DFT results

gaseous HfF4(NCMe), name: (acetonitrile)tetrafluorohafnium | ωB97X-D3(BJ) | Hf-F distance (center to ligand): 1.924 Å | Hf-N distance: 2.412 Å | smallest F-Hf-F angle: 99 degrees | largest F-Hf-F angle: 118 degrees | smallest F-Hf-N angle: 80 degrees | largest F-Hf-N angle: 179 degrees
Sn solute atom at a CSL interface of Cu(111) and Ru(0001), areal solute density 1/0.72 nm⁻², commensurate 13:12 surface cells, θ = 16.1°, ε(Ru) = -2.7%, -2.7% | r²SCAN (remark: not checked against measurements; an idealized interface, with no sites tried inside the Ru; the conductor would break within itself first) | free-surface segregation energy from a substitutional site in bulk Cu (negative if bound) (solute on the Ru fracture surface): -1.52 eV
La₂Ni₅C₃ (P4/mbm), geometry optimized at the r²SCAN level | r2SCAN+SOC | mean Fermi velocity: 1.90 ×10⁵ m/s
Sc-substituted polar orthorhombic ZrO₂ with Sc on 12.5% of cation sites and 3.12% of the O sites vacant to compensate it, stress-free, one Zr₂₈Sc₄O₆₂ SQS, homogeneous ferroelectric reversal, oxygen shifting across the cation planes via the Pbcm phase | r²SCAN (remark: the same calculation in r2SCAN+rVV10 missed its lab check; the polar phase is strongly distorted; real films switch at far lower fields) | intrinsic coercive field from the path's steepest slope (forward): 18.2 MV/cm | intrinsic coercive field from the path's steepest slope (backward): 17.9 MV/cm
a shorted capacitor of tetragonal (P4mm) PbTiO3 (001) between Pt(001) electrodes, 17 cation planes thick, ending in PbO, fcc Pt strained to fit the film, abrupt single-domain model, with Ca in place of all the outermost cations at its top interface, polarized away from the top interface, planes counted from the interface that the polarization points away from | r2SCAN+rVV10 (remark: not checked against measurements) | density of states at the Fermi level in cation plane 13: 6.4e-05 per eV per cation | density of states at the Fermi level in cation plane 14: 0.00057 per eV per cation | density of states at the Fermi level in cation plane 15: 0.0025 per eV per cation | density of states at the Fermi level in cation plane 16: 0.010 per eV per cation | density of states at the Fermi level in cation plane 17: 0.10 per eV per cation
pristine Ru(0001), butyl(dimethylamino)dimethylsilane adsorbed, simulation cell cross-section 1.01 nm² | RPBE//r2SCAN+rVV10 (remark: not checked against measurements; crowded by its periodic images) | molecular adsorption energy (negative if bound): 0.98 eV
clean silicon (100) surface with p(2×2) ordering of buckled dimers, reaction PH2(tBu) → PH2* + tBu* (PH2(tBu) = (tert-butyl)phosphine), simulation cell cross-section 1.18 nm² | rev-vdW-DF2//r2SCAN+rVV10 (remark: not checked against measurements) | reaction energy (from the separated reactants to the adsorbed products): -2.69 eV
MoCl5 adsorbed on bare anatase TiO2(101), coverage 0.86 per nm², intact | HSE06-D3//r2SCAN+rVV10 (remark: not checked against measurements) | adsorption energy (negative if bound): -2.40 eV